methylated amorphous SiO2 (a model of SiOCH), with 2.8 Si-CH3 and 1.4 OH per nm², reaction C10H23Si* + H2 → C10H24Si + H* at a full inhibitor layer of (dimethylamino)dimethyl(octyl)silane (bound by SiMe2(nOct)(NMe2) + H* → SiC10H23* + C2H7N; 0.7 per nm²), 1.45 nm² cell, gas at 10 Pa by transition-state theory on r2SCAN+rVV10 (remark: this method missed its lab check on layers' densities and losses; one patch of a glass that a learned potential made; the slab may have a lower form) -> Arrhenius activation energy of desorption of the gaseous product (250 °C) 0.77 eV, log10 of the prefactor of desorption of the gaseous product in s⁻¹ (250 °C) 18.4, log10 of the rate constant of desorption of the gaseous product in s⁻¹ (250 °C) 11.0
amorphous HfO2 with 6.7 OH/nm² after Mo(cht)(CO)3 → Mo(cht)(CO)2* + CO, reaction Mo(cht)(CO)2* + H2 → Mo(cht)(CO)2(H2) (which leaves the surface), 1.19 nm² supercell, gas pressure 10 Pa by transition-state theory on HSE06-D3(BJ)//r2SCAN+rVV10 (remark: not checked against measurements; one patch of a glass that a learned potential made; the precursor's own reaction is doubtful; the reference surface relaxed to a lower form; the surface rearranged as it relaxed) -> Arrhenius activation energy of desorption of the gaseous product (250 °C) 1.16 eV, log10 of the rate constant of desorption of the gaseous product in s⁻¹ (250 °C) 6.6